wz-AlN with Hf and compensating vacancies on 12.5% and 4.17% of the cation lattice sites, respectively (stress-free, Al40Hf6N48 SQS supercell, one configuration, monodomain) was studied in DFT (r2SCAN) (remark: not checked against measurements), where its elastic constant C11 equals 339 GPa, its elastic constant C12 equals 138 GPa, its elastic constant C13 equals 112 GPa, its elastic constant C33 equals 264 GPa and its elastic constant C44 equals 108 GPa.
hexagonal wurtzite ZnO with 2.08% anion-site Se doping (variable-cell relaxation to zero stress, Zn48O47Se supercell, single-domain state) was studied in DFT-PBEsol (remark: not checked against measurements; the gap is narrow, which makes responses unsure), where its elastic constant C11 equals 198 GPa, its elastic constant C12 equals 121 GPa, its elastic constant C13 equals 107 GPa, its elastic constant C33 equals 213 GPa and its elastic constant C44 equals 36 GPa.